Simulation summary

## FeB-type zirconium monosilicide, (211) slab
r2SCAN results
vacuum work function: 3.7 eV

## SrLaNi8B2 [P6/mmm], (10-11) surface, no spin
LDA results
vacuum work function: 3.6 eV

## Y₄ZnSe₃ [I4/mmm], (100) slab
r2SCAN results
vacuum work function: 3.1 eV

## CuAuSn [I4/mmm], (001) slab
r2SCAN results
vacuum work function: 4.6 eV

## LaSnBi [Cmcm], (151) surface
r2SCAN+rVV10 results
vacuum work function: 3.7 eV

## Mn₂FePb₃ [Cmmm], (001) slab
r2SCAN results
vacuum work function: 4.3 eV

## Mg₃RuO₆ [R3̄], (213̄4) slab
r2SCAN results
vacuum work function: 5.7 eV

## Ta₅N₆ [P6₃/mcm], (0001) slab
r2SCAN results
vacuum work function: 3.8 eV

## Sc3AlC4 [Immm], (112) surface
PBEsol results
vacuum work function: 3.5 eV

## Cr3N2 [R-3c], (11-26) surface
r2SCAN results
vacuum work function: 4.0 eV

## germanium, (100) slab
LDA results
vacuum work function: 4.7 eV
experiment: Ge (Fd-3m): work function 4.5 eV (contact potential)

## Y₂AsS [R3̄m], (101̄4) slab
r2SCAN results
vacuum work function: 2.7 eV

## Hf₃Ge [P4₂/n], (100) slab
r2SCAN+rVV10 results
vacuum work function: 3.7 eV

## HfZr4O [C2/c], (20-1) surface
r2SCAN+rVV10 results
vacuum work function: 4.3 eV

## Sc₄GeS₂ [R3̄m], (011̄8) slab
r2SCAN results
vacuum work function: 3.6 eV

## Zr3IrN [Cmcm], (011) surface
r2SCAN results
vacuum work function: 3.6 eV

## ZnAl [R3̄m], (0001) slab
r2SCAN results
vacuum work function: 4.2 eV

## Cr₃Ni₁₂Zn [P4/mmm], (114) slab
PBEsol results
vacuum work function: 5.1 eV

## ScFeGe [P6̄2m], (101̄0) slab
r2SCAN results
vacuum work function: 3.1 eV

## Os2Ir [Cmcm], (001) surface
r2SCAN results
vacuum work function: 5.5 eV

## DyAl₃ [Pm3̄m], (111) slab
r2SCAN results
vacuum work function: 4.1 eV

## Zr5Te [C2/m], (201) surface
r2SCAN results
vacuum work function: 3.4 eV

## Ta3B2 [P4/mbm], (210) surface
PBEsol results
vacuum work function: 4.5 eV

## BaPd₃Au₂ [P6/mmm], (101̄0) slab
r2SCAN results
vacuum work function: 2.7 eV